First-principles data

We ran DFT-HSE06 on RuIr3 (space group Pmmm) (remark: doubtful: it includes the strain energy of another functional's geometry) and found that its total-energy difference E − E_I4/mmm is 3.35 meV/atom.
We ran PET-OMat-S (machine-learned potential) on TaPt2 (space group #63) (remark: doubtful) and found that its total-energy difference E − E_I4/mmm is 1.63 meV/atom.
When CaAl2Si2-type BaMg2As2 (space group P-3m1) is calculated with PET-OMAD-S (machine-learned potential), the total-energy difference E − E_I4/mmm is -22.58 meV/atom.